First-principles data

- reaction Ru(cymene)(tmm)* → Ru(tmm)* + cymene* on Ru(0001) precovered with 3.8 NH per nm², 1.59 nm² cell, cymene: p-cymene, tmm: trimethylenemethane: harmonic transition-state theory on optB88-vdW//rev-vdW-DF2 (remark: the same calculation in rev-vdW-DF2 missed its lab check on clean surfaces' barriers; the path may rise further; any barrier to entering the layer is left out; only an estimate, as no saddle converged; may be too fast, as any rise to the separated fragments isn't counted) log10(s_r) at 300 °C, with s_r the reactive sticking coefficient without blocking by the layer -5.9
- bond-breaking step MoBr4* → MoBr3* + Br* on oxygen-precovered molybdenum (110), 10.7 O nm⁻², slab cell with a surface area of 1.12 nm²: harmonic transition-state theory on rev-vdW-DF2 (remark: this method missed its lab check on clean surfaces' barriers; the layer has a lower arrangement that the search missed; the layer rearranges into a higher form than its reference, and a lower one may exist; may be too fast, as any rise to the separated fragments isn't counted) log10(s_r) at 300 °C, with s_r the reactive sticking coefficient without blocking by the layer 0.0